Simulation summary

* amorphous In-Zn-O with In:Zn = 1:2, In atom (bonded to 6 O; 2.65 Å from the defect) at interstitial H (charge -1; as a hydroxyl; nearest metals Zn at 2.3 Å, Zn at 2.5 Å, In at 2.6 Å, In at 2.6 Å and In at 2.8 Å): r2SCAN meta-GGA (remark: not checked against measurements; a learned potential made the glass; it may ionize in a larger cell; metals trap two of the electrons, and in HSE06 such forms are almost never as stable as charge +1; includes a lasting rearrangement of the glass; without the cell's charged background, about 0.2 eV higher per unit of positive charge; with the core hole its sign may differ) In 1s XPS binding energy shift (initial-state approximation) referenced to the mean of all In sites in the defect-free film -0.23 eV, initial-state contribution to the In 1s binding energy shift, referenced to the same atom with no defect present 0.46 eV
* amorphous In-Zn oxide (In:Zn = 5:1), In atom (bonded to 6 O; 3.55 Å from the defect) at an O vacancy holding one H (charge +1; as H on metal; the missing O was bonded to 3 In; nearest metals In at 2.0 Å, In at 2.0 Å, In at 2.2 Å, Zn at 3.3 Å and In at 3.6 Å): r2SCAN meta-GGA (remark: not checked against measurements; a learned potential made the glass; without the cell's charged background, about 0.2 eV higher per unit of positive charge; with the core hole its sign may differ) In 1s XPS binding energy shift (initial-state approximation) referenced to the mean of all In sites in the defect-free film 0.14 eV, initial-state contribution to the In 1s binding energy shift, referenced to the same atom with no defect present 0.11 eV
* amorphous In-Zn oxide (In:Zn = 2:1), In atom (bonded to 5 O; 2.49 Å from the defect) at an O vacancy holding one H (charge -1; as H on metal; the missing O was bonded to 2 In and 2 Zn; nearest metals Zn at 2.1 Å, Zn at 2.2 Å, In at 2.5 Å, In at 2.5 Å and In at 3.2 Å): r2SCAN meta-GGA (remark: not checked against measurements; a learned potential made the glass; the structure isn't a minimum in HSE06; it may ionize in a larger cell; metals trap two of the electrons, and in HSE06 such forms are almost never as stable as charge +1; includes a lasting rearrangement of the glass; without the cell's charged background, about 0.2 eV higher per unit of positive charge; with the core hole its sign may differ) In 1s XPS binding energy shift (initial-state approximation) referenced to the mean of all In sites in the defect-free film 0.48 eV, initial-state contribution to the In 1s binding energy shift, referenced to the same atom with no defect present 0.42 eV
* non-crystalline In$_2$O$_3$, In atom (bonded to 5 O; to 6 O without the defect; 2.77 Å from the defect) at interstitial H (charge -1; as a hydroxyl; nearest metals In at 2.6 Å, In at 2.7 Å, In at 2.7 Å, In at 2.8 Å and In at 2.9 Å): r2SCAN meta-GGA (remark: not checked against measurements; a learned potential made the glass; it may ionize in a larger cell; metals trap two of the electrons, and in HSE06 such forms are almost never as stable as charge +1; includes a lasting rearrangement of the glass; without the cell's charged background, about 0.2 eV higher per unit of positive charge; with the core hole its sign may differ) In 1s XPS binding energy shift (initial-state approximation) referenced to the mean of all In sites in the defect-free film 0.05 eV, initial-state contribution to the In 1s binding energy shift, referenced to the same atom with no defect present -0.02 eV
* amorphous 2:3:1 indium-gallium-zinc oxide, In atom (with a share of the trapped electrons; neighbours O at 2.10, 2.10 and 2.10 Å; nearest metal In at 2.83 Å; 2.84 Å from the defect) at interstitial H (charge -1; as a hydroxyl; nearest metals In at 2.6 Å, Ga at 2.6 Å, In at 2.7 Å, Ga at 2.8 Å and In at 2.8 Å): r2SCAN meta-GGA (remark: not checked against measurements; a learned potential made the glass; metals trap two of the electrons, and in HSE06 such forms are almost never as stable as charge +1; includes a lasting rearrangement of the glass; without the cell's charged background, about 0.2 eV higher per unit of positive charge; with the core hole its sign may differ) In 1s XPS binding energy shift (initial-state approximation) referenced to the mean of all In sites in the defect-free film 0.06 eV, initial-state contribution to the In 1s binding energy shift, referenced to the same atom with no defect present 0.36 eV
* non-crystalline InGaZnO$_4$ formed by cooling at 3 kelvin per picosecond, In atom (with a share of the trapped electrons; neighbours O at 2.14, 2.20, 2.21, 2.24 and 2.65 Å; nearest metal In at 2.67 Å; 5.9 Å from the defect) at interstitial H (charge -1; as a hydroxyl; nearest metals Ga at 2.4 Å, Zn at 2.4 Å, In at 2.5 Å, In at 2.8 Å and Ga at 3.3 Å): r2SCAN meta-GGA (remark: not checked against measurements; a learned potential made the glass; it may ionize in a larger cell; metals trap two of the electrons, and in HSE06 such forms are almost never as stable as charge +1; includes a lasting rearrangement of the glass; without the cell's charged background, about 0.2 eV higher per unit of positive charge; with the core hole its sign may differ) In 1s XPS binding energy shift (initial-state approximation) referenced to the mean of all In sites in the defect-free film 0.10 eV, initial-state contribution to the In 1s binding energy shift, referenced to the same atom with no defect present -0.38 eV
* amorphous In-Ga-O with In:Ga = 3:1, In atom (bonded to 5 O; 2.69 Å from the defect) at interstitial H (charge +1; as a hydroxyl; nearest metals Ga at 2.4 Å, In at 2.6 Å, In at 2.7 Å, In at 3.4 Å and In at 3.6 Å): r2SCAN meta-GGA (remark: not checked against measurements; a learned potential made the glass; without the cell's charged background, about 0.2 eV higher per unit of positive charge; with the core hole its sign may differ) In 1s XPS binding energy shift (initial-state approximation) referenced to the mean of all In sites in the defect-free film 0.55 eV, initial-state contribution to the In 1s binding energy shift, referenced to the same atom with no defect present 0.52 eV
* amorphous In-Ga-Zn oxide (In:Ga:Zn = 4:1:1), In atom (bonded to 6 O; 3.24 Å from the defect) at interstitial H (charge +1; as a hydroxyl; nearest metals Ga at 2.7 Å, In at 2.7 Å, In at 2.8 Å, In at 2.9 Å and In at 3.0 Å): r2SCAN meta-GGA (remark: not checked against measurements; a learned potential made the glass; includes a lasting rearrangement of the glass; without the cell's charged background, about 0.2 eV higher per unit of positive charge; with the core hole its sign may differ) In 1s XPS binding energy shift (initial-state approximation) referenced to the mean of all In sites in the defect-free film 0.50 eV, initial-state contribution to the In 1s binding energy shift, referenced to the same atom with no defect present -0.17 eV
* amorphous In-Ga-O with In:Ga = 2:1, In atom (bonded to 5 O; to 6 O without the defect; 2.69 Å from the defect) at interstitial H (charge -1; as H on metal; nearest metals In at 1.7 Å, In at 2.7 Å, In at 2.9 Å, In at 3.3 Å and In at 3.4 Å): r2SCAN meta-GGA (remark: not checked against measurements; a learned potential made the glass; usually not the lowest form at this charge; includes a lasting rearrangement of the glass; without the cell's charged background, about 0.2 eV higher per unit of positive charge; with the core hole its sign may differ) In 1s XPS binding energy shift (initial-state approximation) referenced to the mean of all In sites in the defect-free film 0.31 eV, initial-state contribution to the In 1s binding energy shift, referenced to the same atom with no defect present -0.06 eV
* amorphous In-Ga-O with In:Ga = 1:1, In atom (neighbours O at 2.09, 2.10, 2.13, 2.14, 2.26 and 2.28 Å; nearest metal Ga at 2.99 Å), pristine, quenched model 5: r2SCAN meta-GGA (remark: not checked against measurements; a learned potential made the glass) In 1s XPS binding energy shift (initial-state approximation) referenced to the mean of all In sites in the defect-free film -0.80 eV